Simulation summary

When BaGe₃ (space group P6₃/mmc, No. 194) is calculated with r2SCAN+rVV10, the V/N is 25.5 A^3/atom.